[DD-r²SCAN] carbon in No. 227, Pd substitutional (PdC), ground-state structure at each charge state q (remark: the spin is unsure): lowest principal elastic dipole moment at charge 0 (positive sign: defect expands the lattice) = 27.3 eV, P2 (q = 0), elastic dipole tensor eigenvalue with P1 ≤ P2 ≤ P3 (positive for expansion) = 42.6 eV, largest principal value of the elastic dipole tensor in charge state 0 (positive for lattice expansion) = 42.6 eV